CaNiIr [Imma] was studied in r²SCAN, where its computed band gap equals 0.00 eV.
SnAgBa$_2$ [P2$_1$/m, monoclinic] was studied in r²SCAN, where its colour CIELAB (L*) equals 70, its colour CIELAB (a*) equals 0.00, its colour CIELAB (b*) equals 2 and its colour CIELAB (C*) equals 2.